Simulation summary

Crystal & Symmetry & Method & Remark & Result \\
\hline
CoRuIr$_{2}$ & P4/mmm & DFT-r2SCAN & - & ΔE$_{f}$ 0.01 eV per atom \\
La$_{12}$ScAl$_{3}$ & P4/mmm & DFT-r2SCAN & - & Fermi-level density of states 1.28 per eV per atom \\
Sc2Rh5AlB2 & P4/mbm & DFT-r2SCAN & - & plasma energy ħω_p 2.60 eV; r.m.s. Fermi speed 3.66 ×10⁵ m/s; ρ·λ 28.7 ×10⁻¹⁶ Ω m²; minimum plasma frequency 2.12 eV; largest principal plasma frequency 3.36 eV; resistivity–mean free path product along the best axis 18.0 ×10⁻¹⁶ Ω m² \\
C$_{13}$H$_{9}$N$_{3}$O & Cc & r2SCAN+rVV10 shifted to the HSE06 gap & - & calculated E$_{onset}$ − E$_{g}$ 0.03 eV; absorption threshold for vertical transitions at α = 10 μm⁻¹ 2.37 eV; α at 589 nm (direct transitions only) 0.00 per μm; η$_{max}$ of an ideal 0.5 μm thick solar cell (direct transitions only) 14.7 % \\
C5H5NCl2 & P21/m & r2SCAN+rVV10 & - & elastic stiffness C44 4.0 GPa; elastic stiffness C55 17.3 GPa; elastic stiffness C66 7.9 GPa; elastic stiffness C15 -7.1 GPa; elastic stiffness C25 0.3 GPa; elastic stiffness C35 -15.5 GPa \\
Sc2CoRh & P4/mmm & DFT-r2SCAN & metallic, and in good metals electrons carry most of the heat & bulk/shear modulus ratio 1.85; longitudinal speed of sound 5.70 km/s; transverse sound velocity 3.19 km/s; Debye sound velocity v$_{D}$ 3.55 km/s; θ$_{Debye}$ 420 K; minimum lattice thermal conductivity κ$_{min}$ 1.1 W/m·K \\
La$_{2}$Cu$_{4}$AgGa$_{3}$ & P$\bar{4}$m2 & DFT-r2SCAN & - & zz component of the La electric-field-gradient tensor in its principal axis system -5.40 ×10²¹ V/m²; EFG asymmetry parameter η at the La site 0.48; abs(C$_{Q}$) for La 26.9 MHz; highest nuclear quadrupole resonance frequency of lanthanum 5.63 MHz; zz component of the Ag electric-field-gradient tensor in its principal axis system 10.2 ×10²¹ V/m²; EFG asymmetry parameter η at the Ag site 0.00 \\
vanadium(IV) oxide & Pca2$_{1}$ & r2SCAN+U & - & elastic stiffness C44 156 GPa; elastic stiffness C55 98.9 GPa; elastic stiffness C66 80.9 GPa \\